DFT results

compound; space group; system; functional; remark; result
CH2CHNH2 on Co/Si-terminated CoSi2(110); -; -; rev-vdW-DF2; -; "change in zero-point energy upon adsorption 0.08 eV; adsorbate net charge from Bader charge analysis -1.07 e; ΔΦ_ads at an area of 1.21 nm² per adsorbate -0.80 eV; ω_max of the adsorbate (harmonic) 3406 1/cm"
monoclinic HfO2; -; Ir_Hf, charge -2, spin 1/2, about C1 symmetry, nucleus: Hf with 7 O at 2.04 to 2.21 Å, 3.56 Å from the atom with the most spin; PBEsol on HSE06 geometries; this charge is never the stable one; Voronoi spin population of the atom 0.001 electrons
MgCl2 (10-14) surface; -; reaction Mg* + dmpe(g) → Mg(dmpe)* (dmpe = 1,2-bis(dimethylphosphino)ethane) at a top Mg atom (originally bonded to 5 Cl), 1.56 nm² supercell; RPBE//r2SCAN+rVV10; not checked against measurements; ligand uptake energy (negative = exothermic) -0.61 eV
bilayer of H-MoSeTe (Te-Mo-Se from the bottom) on H-MoSeTe (Se-Mo-Te from the bottom) midway between AbA BaB and AbA CbC stacking; -; stacking sequence read from the bottom up, capital letters denote anions; DFT-LDA; not checked against measurements; "energy relative to AbA BaB stacking 52.28 meV per unit cell; perpendicular distance between facing atomic planes of neighbouring layers 3.655 Å"
gas-phase ion-pair formation e⁻ + ZnEt(NMe2) → ZnEt⁻ + NMe2⁺ (rearranged) + e⁻; -; -; B2GP-PLYP-D3(BJ)//ωB97X-D3(BJ); not checked against measurements; thermochemical threshold at 0 K 7.93 eV
GaAs; -; nearest-neighbor Ga_As–N_As pair, charge -1, Cs symmetry, local vibrational mode: the highest of 3; PBEsol at r2SCAN's lattice; the cell may be too small; vibrational wavenumber in the harmonic approximation using a cell with 64 sites and a single k point 478 1/cm
a C dangling bond (backed by three Si, a C adatom over a second-layer C) near the interface of SiO2 on the polar faces of 4H-SiC; -; 0.5 Å into the amorphous SiO2 from interface 1, the Si face, (0001), of 4H-SiC against SiO2, total charge 0, reaction: among the atoms of C• + H2O, a step that breaks Si-C and O-H and forms C-H; r2SCAN+rVV10; "one path at one site in one model; the start is hardly a minimum; not checked against measurements"; energy difference between final and initial states, E_f − Ei -3.27 eV
hafnon (HfSiO4); -; Mn_Hf, charge -1, spin 2, about C2v symmetry, nucleus: Si with 4 O at 1.61 to 1.63 Å, 2.85 Å from the atom with the most spin; PBEsol on HSE06 geometries; -; Voronoi spin population of the atom 0.002 electrons
HCOOH* dissociation into HCOO* + H* on the Mo(110) surface at an acac coverage of 2.3 nm⁻²; -; 1.75 nm² cell, acac: acetylacetonate; rev-vdW-DF2; the layer has a lower arrangement that the search missed; "stretched O-H bond length in the TS geometry (bond breaking) 1.25 Å; imaginary frequency of the transition state (magnitude, rigid slab) 1272 1/cm; Bader charge on the adsorbate in the transition state (net) -1.20 e; ZPE(TS) − ZPE(reactant state) -0.18 eV"
zinc-blende SiGe; F-43m; B on Ge's site next to P on Si's site, an ordered alloy, charge 0, C3v symmetry, local vibrational mode: the 2nd highest of 5; PBEsol at r2SCAN's lattice; -; vibrational wavenumber in the harmonic approximation using a cell with 64 sites and a single k point 546 1/cm
MFM capacitor of tetragonal (P4mm) PbTiO3 (001) with its Ru-terminated RuAl(001) top and bottom electrodes shorted; -; 16 cation planes thick, ending in TiO2 below and PbO above, CsCl-type RuAl strained to fit the film, abrupt single-domain model, polarized toward the top interface, at the interface that the polarization points toward; r2SCAN+rVV10; "not checked against measurements; the electrode is strained by up to 8.0%"; "N_contacts/A for Pb(film)–Ru(electrode) 6.6 per nm²; d_min(Pb_film–Ru_electrode) 2.67 Å; ⟨d⟩ of Pb(film)–Ru(electrode) contacts 2.67 Å"
uncovered (110) face of tungsten; -; "F atom (bonded to N; one of 3 alike) of intact adsorbed NF3, at a coverage of 0.88/nm²"; RPBE ΔSCF on r2SCAN+rVV10 geometries; "its lab check passed, but had no case like this; at best metastable, as a reacted form is lower"; F 1s core-level binding energy relative to EF (calibrated against one experimental peak) 685.90 eV
single Cu atom adsorbed at an A-type, square-microfaceted step of Zn(0001); -; -; RPBE; "the same calculation in r2SCAN+rVV10 missed its lab check on barriers; the adatom is metastable, as it's lower once it enters or rearranges the surface"; "Ed on the upper terrace (hop mechanism) 0.013 eV; diffusion barrier for hopping along the lower step edge 0.289 eV; hopping barrier for interlayer transport down the step, measured from the upper-edge site 0.013 eV; ES barrier for descent by hopping, E_saddle(step) − E_saddle(terrace) -0.033 eV; exchange barrier for interlayer transport down the step, measured from the upper-edge site 0.013 eV; additional step-edge barrier for exchange descent, taken as descent saddle energy minus terrace saddle energy -0.033 eV"
reaction RhCp(CO)2* → Rh(CO)2* + (Cp)* on Rh(211) precovered with 7.9 NH per nm²; -; supercell area of 1.78 nm²; optB88-vdW//rev-vdW-DF2; "the same calculation in rev-vdW-DF2 missed its lab check on clean surfaces' barriers; an adsorbate's ring lies on the surface, and has nearly left its metal"; forward activation barrier from the adsorbed reactant 0.91 eV
In-Zn-O in the amorphous phase (In:Zn at. ratio 1:5); -; "Zn atom (bonded to 4 O; 3.99 Å from the defect) at an O vacancy holding one H (charge +1; as H on metal; the missing O was bonded to 4 Zn; nearest metals Zn at 1.9 Å, Zn at 2.0 Å, Zn at 2.1 Å, Zn at 3.1 Å and Zn at 3.1 Å)"; DFT (r2SCAN); "such values missed their lab check; a learned potential made the glass"; "C_Q (e²qQ/h) of ⁶⁷Zn -15.5 MHz; EFG tensor asymmetry 0.84"
the reaction Si3H8* → SiH3SiHSiH3* + H* on Si-terminated NiSi2(111) precovered with 1.7 PF3 per nm²; -; 1.15 nm² cell; r2SCAN+rVV10//rev-vdW-DF2; "the same calculation in rev-vdW-DF2 missed its lab check on clean surfaces' barriers; it binds differently on the clean surface"; ΔETS relative to the clean surface (gas-phase reference for both) -0.01 eV